Calculated properties

crystal & symmetry & method & shear modulus [GPa] & Young's modulus [GPa] & measured \\
\hline
monoclinic CoLi$_4$TeO$_6$ & C2, No. 5 & r2SCAN+U & 56 & 141 & - \\
monoclinic Sc$_5$TeSe$_5$ & C2/m, No. 12 & DFT (r2SCAN) & 44 & 109 & - \\
tetragonal Cu$_8$As & I4/mmm, No. 139 & r2SCAN+rVV10 & 48 & 131 & - \\
rhombohedral GeSe$_2$ & R-3m, No. 166 & r2SCAN+rVV10 & 23 & 57 & GeSe2 (amorphous): shear modulus = 11 GPa, Young's modulus = 27.5 GPa \\